* Li₁₄P₂N₆O₃ (space group P3̄), +2.4% (0001) biaxial strain, out-of-plane dimension fixed: r²SCAN average nearest-neighbor distance 1.877 Å, shortest O–X distance (X in the first shell) 1.755 Å, largest O–ligand distance in the first coordination shell 2.031 Å
* VOBr₂ (space group Immm), ferromagnetic: rev-vdW-DF2 mean atomic volume 20.8 Å³/atom
* YbPt5 (space group Cm), -2% biaxial strain in the (001) plane: r²SCAN density of states N(E) averaged over approximately EF ± 0.2 eV 0.769 states/eV per atom
* BeCd₃S₄ (space group I4̄2m): r²SCAN hole conductivity effective mass (directional harmonic mean) 0.430 mₑ